gaseous SiHMe3, name: trimethylsilane
functional: G0W0@ωB97X-D3(BJ)//ωB97X-D3(BJ)
binding energy of occupied level 1 (counted from the highest, with levels of like energy grouped): 11.1 eV
binding energy of occupied level 2 (counted from the highest, with levels of like energy grouped): 11.4 eV
binding energy of occupied level 3 (counted from the highest, with levels of like energy grouped): 13.7 eV
binding energy of occupied level 4 (counted from the highest, with levels of like energy grouped): 13.9 eV
binding energy of occupied level 5 (counted from the highest, with levels of like energy grouped): 14.4 eV
binding energy of occupied level 6 (counted from the highest, with levels of like energy grouped): 14.7 eV

gaseous MgBr(OH), name: bromo(hydroxo)magnesium
functional: G0W0@ωB97X-D3(BJ)//ωB97X-D3(BJ)
binding energy of occupied level 1 (counted from the highest, with levels of like energy grouped): 10.8 eV

gaseous RuMeCl, name: chloro(methyl)ruthenium
functional: G0W0@ωB97X-D3(BJ)//ωB97X-D3(BJ)
remark: not checked against measurements; a ground state's spin is unsure
binding energy of occupied level 1 (counted from the highest, with levels of like energy grouped): 9.1 eV
binding energy of occupied level 2 (counted from the highest, with levels of like energy grouped): 9.5 eV
binding energy of occupied level 3 (counted from the highest, with levels of like energy grouped): 10.1 eV
binding energy of occupied level 4 (counted from the highest, with levels of like energy grouped): 10.4 eV
binding energy of occupied level 5 (counted from the highest, with levels of like energy grouped): 10.9 eV
binding energy of occupied level 6 (counted from the highest, with levels of like energy grouped): 11.2 eV

gaseous HfCp2(OH), name: bis(cyclopentadienyl)(hydroxo)hafnium
functional: G0W0@ωB97X-D3(BJ)//ωB97X-D3(BJ)
remark: not checked against measurements
binding energy of occupied level 1 (counted from the highest, with levels of like energy grouped): 5.4 eV
binding energy of occupied level 2 (counted from the highest, with levels of like energy grouped): 8.4 eV
binding energy of occupied level 3 (counted from the highest, with levels of like energy grouped): 8.9 eV
binding energy of occupied level 4 (counted from the highest, with levels of like energy grouped): 9.2 eV
binding energy of occupied level 5 (counted from the highest, with levels of like energy grouped): 9.4 eV
binding energy of occupied level 6 (counted from the highest, with levels of like energy grouped): 10.8 eV

gaseous ZnH(OSiMe3), name: hydrido(trimethylsiloxo)zinc
functional: G0W0@ωB97X-D3(BJ)//ωB97X-D3(BJ)
binding energy of occupied level 1 (counted from the highest, with levels of like energy grouped): 10.1 eV

gaseous B(OMe), name: methoxoboron
functional: G0W0@ωB97X-D3(BJ)//ωB97X-D3(BJ)
binding energy of occupied level 1 (counted from the highest, with levels of like energy grouped): 9.4 eV
binding energy of occupied level 2 (counted from the highest, with levels of like energy grouped): 13.4 eV
binding energy of occupied level 3 (counted from the highest, with levels of like energy grouped): 13.8 eV
binding energy of occupied level 4 (counted from the highest, with levels of like energy grouped): 17.2 eV
binding energy of occupied level 5 (counted from the highest, with levels of like energy grouped): 19.1 eV

gaseous TiCl4(OH2), name: aquatetrachlorotitanium
functional: G0W0@ωB97X-D3(BJ)//ωB97X-D3(BJ)
remark: not checked against measurements
binding energy of occupied level 1 (counted from the highest, with levels of like energy grouped): 11.3 eV
binding energy of occupied level 2 (counted from the highest, with levels of like energy grouped): 11.7 eV
binding energy of occupied level 3 (counted from the highest, with levels of like energy grouped): 11.9 eV
binding energy of occupied level 4 (counted from the highest, with levels of like energy grouped): 12.4 eV
binding energy of occupied level 5 (counted from the highest, with levels of like energy grouped): 12.5 eV
binding energy of occupied level 6 (counted from the highest, with levels of like energy grouped): 12.8 eV

gaseous Ge(dmamp), name: (1-dimethylamino-2-methyl-2-propoxo)germanium
functional: G0W0@ωB97X-D3(BJ)//ωB97X-D3(BJ)
remark: not checked against measurements
binding energy of occupied level 1 (counted from the highest, with levels of like energy grouped): 5.5 eV
binding energy of occupied level 2 (counted from the highest, with levels of like energy grouped): 8.9 eV
binding energy of occupied level 3 (counted from the highest, with levels of like energy grouped): 9.3 eV
binding energy of occupied level 4 (counted from the highest, with levels of like energy grouped): 9.5 eV
binding energy of occupied level 5 (counted from the highest, with levels of like energy grouped): 9.8 eV
binding energy of occupied level 6 (counted from the highest, with levels of like energy grouped): 10.3 eV

gaseous Zn(CF3)2, name: bis(trifluoromethyl)zinc
functional: G0W0@ωB97X-D3(BJ)//ωB97X-D3(BJ)
binding energy of occupied level 1 (counted from the highest, with levels of like energy grouped): 11.5 eV

gaseous AlH(NMe2)2, name: bis(dimethylamido)hydridoaluminium
functional: G0W0@ωB97X-D3(BJ)//ωB97X-D3(BJ)
binding energy of occupied level 1 (counted from the highest, with levels of like energy grouped): 8.3 eV

gaseous ZrCpH3, name: (cyclopentadienyl)trihydridozirconium
functional: G0W0@ωB97X-D3(BJ)//ωB97X-D3(BJ)
remark: not checked against measurements
binding energy of occupied level 1 (counted from the highest, with levels of like energy grouped): 9.8 eV
binding energy of occupied level 2 (counted from the highest, with levels of like energy grouped): 10.0 eV
binding energy of occupied level 3 (counted from the highest, with levels of like energy grouped): 10.4 eV
binding energy of occupied level 4 (counted from the highest, with levels of like energy grouped): 13.8 eV
binding energy of occupied level 5 (counted from the highest, with levels of like energy grouped): 13.9 eV
binding energy of occupied level 6 (counted from the highest, with levels of like energy grouped): 14.4 eV

gaseous Ge(CF3), name: (trifluoromethyl)germanium
functional: G0W0@ωB97X-D3(BJ)//ωB97X-D3(BJ)
remark: not checked against measurements
binding energy of occupied level 1 (counted from the highest, with levels of like energy grouped): 8.3 eV
binding energy of occupied level 2 (counted from the highest, with levels of like energy grouped): 10.6 eV
binding energy of occupied level 3 (counted from the highest, with levels of like energy grouped): 10.9 eV
binding energy of occupied level 4 (counted from the highest, with levels of like energy grouped): 14.9 eV
binding energy of occupied level 5 (counted from the highest, with levels of like energy grouped): 15.3 eV
binding energy of occupied level 6 (counted from the highest, with levels of like energy grouped): 15.5 eV

gaseous As(vinyl)2, name: divinylarsenic
functional: G0W0@ωB97X-D3(BJ)//ωB97X-D3(BJ)
remark: not checked against measurements
binding energy of occupied level 1 (counted from the highest, with levels of like energy grouped): 7.6 eV
binding energy of occupied level 2 (counted from the highest, with levels of like energy grouped): 9.8 eV
binding energy of occupied level 3 (counted from the highest, with levels of like energy grouped): 10.0 eV
binding energy of occupied level 4 (counted from the highest, with levels of like energy grouped): 10.1 eV
binding energy of occupied level 5 (counted from the highest, with levels of like energy grouped): 10.6 eV
binding energy of occupied level 6 (counted from the highest, with levels of like energy grouped): 10.9 eV

gaseous NiH(iPr-amd), name: (N,N'-diisopropylacetamidinato)hydridonickel
functional: G0W0@ωB97X-D3(BJ)//ωB97X-D3(BJ)
remark: not checked against measurements
binding energy of occupied level 1 (counted from the highest, with levels of like energy grouped): 7.8 eV
binding energy of occupied level 2 (counted from the highest, with levels of like energy grouped): 8.8 eV
binding energy of occupied level 3 (counted from the highest, with levels of like energy grouped): 9.5 eV
binding energy of occupied level 4 (counted from the highest, with levels of like energy grouped): 9.7 eV
binding energy of occupied level 5 (counted from the highest, with levels of like energy grouped): 9.8 eV
binding energy of occupied level 6 (counted from the highest, with levels of like energy grouped): 10.1 eV

gaseous SiEtF3, name: ethyltrifluorosilane
functional: G0W0@ωB97X-D3(BJ)//ωB97X-D3(BJ)
binding energy of occupied level 1 (counted from the highest, with levels of like energy grouped): 12.3 eV
binding energy of occupied level 2 (counted from the highest, with levels of like energy grouped): 13.5 eV
binding energy of occupied level 3 (counted from the highest, with levels of like energy grouped): 13.9 eV
binding energy of occupied level 4 (counted from the highest, with levels of like energy grouped): 15.4 eV
binding energy of occupied level 5 (counted from the highest, with levels of like energy grouped): 15.5 eV
binding energy of occupied level 6 (counted from the highest, with levels of like energy grouped): 15.7 eV

gaseous Zr(NH2)2(NMe2), name: diamido(dimethylamido)zirconium
functional: G0W0@ωB97X-D3(BJ)//ωB97X-D3(BJ)
remark: not checked against measurements
binding energy of occupied level 1 (counted from the highest, with levels of like energy grouped): 5.6 eV
binding energy of occupied level 2 (counted from the highest, with levels of like energy grouped): 8.4 eV
binding energy of occupied level 3 (counted from the highest, with levels of like energy grouped): 9.3 eV
binding energy of occupied level 4 (counted from the highest, with levels of like energy grouped): 9.5 eV
binding energy of occupied level 5 (counted from the highest, with levels of like energy grouped): 11.0 eV
binding energy of occupied level 6 (counted from the highest, with levels of like energy grouped): 12.1 eV